A surface Ru atom (bonded to 9 Ru, and to Sn of the adsorbate; level with the adsorbate-free surface's top heavy atom; one of 2 alike) beside intact adsorbed Sn(NMe2)4 on bare Ru(0001) (coverage 0.99 per nm²) was studied in r2SCAN on r2SCAN+rVV10 geometries (remark: partly dissociated, with a bond stretched by over 18%; at best metastable, as a reacted form is lower), where its Bader charge of Ru (ground state) equals -0.14 e and its Bader charge of Ru (with the core hole, counting its charge) equals -0.41 e.